DFT results

r2SCAN run on TaRu₃ (space group Pm-3m, no. 221) finished: volume per atom = 14 Å3/atom
r2SCAN+rVV10 run on Pd₅Se₂ (space group C2/c, no. 15) finished: mass per unit volume = 10.13 g/cc, energy relative to competing phases = 34 meV atom⁻¹, cohesive energy = 4.16 eV atom⁻¹, D(E_F) = 0.52 per eV per atom
HSE06 run on Ba₂₄Sn₇O₃₆(CO₄) (space group I-4m2, no. 119) finished: bandgap calculated with spin–orbit coupling (SOC) = 3.14 eV, mass per unit volume = 6.07 g/cc, energy relative to competing phases = 113 meV atom⁻¹
r2SCAN run on InGaTe3 (space group Cc), (021) surface finished: surface energy = 0.3 J m-2